AlBN2 (space group P-4m2) / PBE0@PBE / calculated band gap E_g 5.07 eV